Simulation summary

Calculations on FeSi4As2P2 (space group No. 1) with r2SCAN yield an energy of mixing from FeSi4P4 and FeSi4As4 in the P1 structure of 16.05 meV/atom.